Ru grain-boundary diffusion in fcc Rh along the Σ5 (210)[001] symmetric tilt boundary
functional: DFT (r2SCAN)
remark: this method missed its lab check
substitutional ruthenium energy relative to the most stable ruthenium state there: 0.00 eV
energy of the Ru interstitial/interstitialcy relative to the lowest-energy Ru configuration there: 1.23 eV